Calculated properties

We ran LDA on a bilayer of GaSe-type GaInS2 (S-Ga-In-S from the bottom) on GaSe sliding from AbbA BccB to AbbA CaaC stacking (stacking sequence read from the bottom up, capital letters denote anions, lattice-matched by strain) (remark: not checked against measurements) and found that its cell parameter a is 3.684 Å, its electrostatic potential step change (top − bottom, in vacuum) is 44.6 mV, its switchable vertical polarization in 2D (half the absolute difference in areal dipole density between the two states) is 0.197 pC/m, its sliding barrier (out of AbbA BccB stacking) is 16.90 meV per unit cell, its sliding barrier per area (out of AbbA BccB stacking) is 1.438 meV/Å² and its sliding barrier (out of AbbA CaaC stacking) is 15.21 meV per unit cell.
When the reaction La(N2H4)2* + 3 Cl* → La vacancy + LaCl3(N2H4)2(g) at a top La atom (originally bonded to 8 Cl) on (10-10)-oriented LaCl₃ surface (1.96 nm² supercell) is calculated with rev-vdW-DF2//r2SCAN+rVV10 (remark: not checked against measurements; a state may be metastable), the E_des(etch product) is 3.99 eV.
We ran PBE0-D3(BJ)//ωB97X-D3(BJ) on the gas-phase protolysis SiF2(OH)2 + H2O → SiF(OH)3 + HF (remark: the same calculation in ωB97M-V missed its lab check on activation energies) and found that its activation enthalpy ΔH‡ at 298 K for the singlet pathway from isolated reactants is 80.0 kJ/mol.
When Si₃H₈* on Si-terminated NiSi₂(111) precovered with 15.6 Si*/nm² (supercell area of 1.15 nm²) is calculated with rev-vdW-DF2 (remark: this method missed its lab check on clean surfaces), the adsorption energy, with more negative values meaning stronger binding is -0.45 eV and the ΔΔE_ads vs. clean surface (positive = weaker binding) is 0.08 eV.
When Ir on Si's site in 3C-SiC in F-43m (3C polytype, charge 0, spin 1/2, about Cs symmetry, nucleus: Si with 4 C at 1.88 to 1.91 Å, 3.1 Å from the atom with the most spin) is calculated with HSE06 (remark: probably depends on the cell's size; the isotropic part lacks core polarization), the eigenvalue of A(²⁹Si) closest to zero is -9.86 MHz, the intermediate-magnitude principal value of the ²⁹Si hyperfine tensor is -10.0 MHz and the ²⁹Si A-tensor eigenvalue of greatest magnitude is -12.2 MHz.
We ran rev-vdW-DF2 on an ordered monolayer of the alcohol C12H26O (R-OH → RO* + H*, R = dodecyl, H* on a surface anion) on Al₂O₃(1-102) (α phase, clean surface) (2.74 molecules/nm², 2 per cell) and found that its no. of gauche bonds in tails is 1 per cell, its mean count of surface attachment bonds is 1 per molecule and its bond length ⟨r(O_mol–Al_surf)⟩ is 1.82 Å.
When Cl diffusion along the coincidence interface of Cu(111) with two sheets of 2H-MoS2 (19:12 coincidence cell, rotation angle 6.6°, MoS₂ strained by -0.2% and -0.2%) is calculated with r2SCAN+rVV10 (remark: the same calculation in r2SCAN missed its lab check; an idealized interface), the diffusion activation energy along [-101], including any defect formation is 1.14 eV, the diffusion activation energy along [1-21], including any defect formation is 1.14 eV, the activation energy difference relative to bulk diffusion, along the easiest direction is -0.42 eV and the activation energy in the easiest direction minus the bulk value, plus the segregation energy is -1.97 eV.
When the reaction F(g) → F(surface) on initially unpassivated GaAs(110) with fluorine adsorbed to an areal density of 8.9 atoms/nm² (1.35 nm² supercell) is calculated with RPBE//r2SCAN+rVV10 (remark: r2SCAN+rVV10 missed its lab check on metals; a rebuilt layer, which a real surface needn't reach), the mean differential reaction energy over the range from zero to this coverage is -4.04 eV.
We ran HSE06 on the point defect Mn_Si in zinc blende Si₀.₅Ge₀.₅ in No. 216 (an ordered alloy, charge -2, spin 5/2, about Td symmetry, nucleus: Ge with 3 Si at 2.37 Å and 1 Mn at 2.46 Å, 2.46 Å from the atom with the most spin, mean of 4 alike) (remark: the isotropic part lacks core polarization) and found that its smallest-magnitude principal value of the ⁷³Ge hyperfine tensor is 5.38 MHz, its germanium-73 hyperfine tensor eigenvalue with the middle absolute value is 5.38 MHz and its principal ⁷³Ge HFCC of greatest magnitude is 5.77 MHz.
We ran r2SCAN on r2SCAN+rVV10 geometries on 2H-MoS₂ (space group P63/mmc) doped with 2.3×10²¹ cm⁻³ zirconium occupying 12.5% of the molybdenum sites (bulk layered compound, periodic impurities in the neutral charge state, lattice vectors from r2SCAN+rVV10 before doping, SOC off) (remark: not checked against measurements; one dopant per cell can't show mixed charge states) and found that its free-hole count per dopant is 2.
We ran LAK on r2SCAN geometries on the F-43m phase of GaSb with C-for-Sb substitution at 6.25% of the Sb positions (doping level 1.1×10²¹ cm⁻³) (ordered neutral dopants, r2SCAN+rVV10 lattice parameters of the pristine host, spin-orbit coupling neglected) (remark: the same calculation in HSE06 missed its lab check) and found that its calculated change in the gap between the host-like VBM and CBM on doping is -0.487 eV.
We ran HSE06 ΔSCF on r2SCAN+rVV10 geometries on a C atom (bonded to 2 H, N and C; one of 4 alike) of intact adsorbed SiH2(NEt2)2 on hydroxylated (-111) surface of monoclinic HfO₂ with 2.3 terminal and 2.3 bridging OH groups per nm² (adsorbed at an areal density of 0.57/nm²) (remark: its lab check passed, but had no case like this) and found that its C 1s binding energy (referenced to the vacuum level of the adsorbate-free surface, calibrated to one measured line) is 290.21 eV.